Simulation summary

With DFT-r2SCAN, we obtain for the Cu2In2TeS3(110) surface in C2, no. 5 an E_surf of 0.42 J/m^2. Calculations on Ca2Rh12Sb7 in P-6, no. 174 with DFT-r2SCAN yield a mean E_vac for a set of vacancies of 1.00 eV. Calculations on Cu2MgIn2S5 in Cm with r2SCAN+rVV10 yield a cell volume per atom of 21.3 Å^3/atom. With G0W0 from r2SCAN, we obtain for magnesium monoxide a calculated direct–fundamental quasiparticle gap difference (G₀W₀, electron–hole interaction neglected) of 0.00 eV. Calculations on Sc2GeTe4 in Fd-3m, no. 227 with DD-RSH-CAM with spin-orbit coupling yield an offset of the lowest direct gap above the band gap calculated with DD-RSH-CAM of 0.08 eV. With the study of doping limits (r2SCAN, against HSE06's band edges), we obtain for Na3Sr2SbO6 in C2/m, no. 12 an n-type Fermi-level pinning position below the conduction band edge of 1.25 eV and a p-type pinning energy relative to the VBM of 1.23 eV. Calculations on Ca4Zr3V8TcO32 in Fmm2 with DFT-r2SCAN yield a formation energy from the elements of -2.89 eV atom⁻¹. With the study of doping limits (r2SCAN, against HSE06's band edges), we obtain for Zn2GeSiN4 in P21, no. 4 an n-type Fermi-level pinning position below the conduction band edge of 0.56 eV, a p-type pinning energy relative to the VBM of 1.46 eV and a max(n-type doping limit below CBM, p-type doping limit above VBM) of 1.46 eV.